Simulation summary

With GGA-PBE, we obtain for CaBaO2 (P6_3/mmc, no. 194) a density of 5.03 g/cm³, an energy above competing phases of 73 meV/atom and a cohesive energy of 5.17 eV/atom.

With r²SCAN, we obtain for MgKP (P4/nmm, no. 129) an energy of formation of -0.81 eV/atom.

With r²SCAN, we obtain for Re3VZr2 (P6_3/mmc, no. 194) a shear modulus of 72 GPa and a Young's modulus of 197 GPa.

Calculations on CuMn3Li2As3 (Pmmn, no. 59) with r²SCAN yield an energy of formation of -0.54 eV/atom.

Calculations on MgNaN (P-42_1m, no. 113) with r²SCAN yield a volume of 13.5 Å³/atom.

Calculations on RhFeSb (F-43m, no. 216) with r²SCAN yield a net moment of 1.32 μB/atom.

With GGA-PBE, we obtain for Rh4YSi2 (P4_2/mnm, no. 136) a net moment of 0.00 μB/atom.

With r²SCAN+rVV10, we obtain for P4ON6 (C2, no. 5) a volume of 12.3 Å³/atom.

Calculations on RbBeB3O6 (P1) with r²SCAN+rVV10 yield a volume of 11.9 Å³/atom.

With HSE06, we obtain for Tb5O10Se2Cl3 (C2/m, no. 12) (remark: 4f moments left out) a net moment of 0.00 μB/atom.

Calculations on MgAl2H8 (magnesium alanate) (P2, no. 3) with r²SCAN+rVV10 yield an energy of formation of -0.09 eV/atom. As measured, MgAl2H8 (P-3m1) has a formation enthalpy of -23.1 kcal/mol, or -0.0911 eV/atom.

With r²SCAN+rVV10, we obtain for Cs5I4Br (Imm2, no. 44) a calculated least direct gap of 4.35 eV.